Simulation summary

Crystal, Symmetry, Theory, Volume per atom [Å³ per atom]
NbMoAs2S4, P2/m, r²SCAN, 20.8